HSE06 on r²SCAN geometries gives an O atom (bonded to 4 Zn at 1.97 to 2.00 Å) in In-Zn-O in the amorphous phase (In:Zn at. ratio 1:5) (pristine, quenched model 5) (remark: such values missed their lab check; a learned potential made the glass; the sign means little, as η is near 1) a quadrupole coupling C_Q of ¹⁷O of 2.18 MHz.

r²SCAN ΔSCF on r²SCAN+rVV10 geometries predicts that a C atom (in a molecule with no bond to the surface; bonded to 3 H and C; one of 3 alike) of intact adsorbed tBuNH2 on amorphous SiO2 with 4.1 OH groups/nm² (surface coverage 0.69 nm⁻²) (remark: its lab check passed, but had no case like this; one small patch, and a learned potential made the glass; the surface is metastable, as it has a lower form; at best metastable, as a reacted form is lower) has a core-level C 1s binding energy (from the vacuum level of the adsorbate-free surface, calibrated to one measured line) of 290.04 eV.

PBEsol ΔSCF on r²SCAN+rVV10 geometries predicts that a C atom (in C11H10Co2O5; bonded to H, C and Co, and to Pt of the surface) of the adsorbed product of the step CCTBA → CO* + C11H10Co2O5* (CCTBA dissociates at its Co-C bond) on clean Pt(111) (surface coverage 0.94 nm⁻²) (remark: not checked against measurements; the program warned about the relaxation's electronic state; the product may have lower forms) has a core-level C 1s binding-energy shift (relative to C bonded to H, C and 2 Co in gaseous CCTBA, after adding the adsorbate-free surface's work function) of -0.85 eV.

RPBE on r²SCAN geometries predicts that In on Pd's site in amorphous Pd80Si20 (mean over sites) (remark: not checked against measurements; a learned potential made the glass) has a substitution energy (against bulk In and bulk Pd) of -0.05 eV.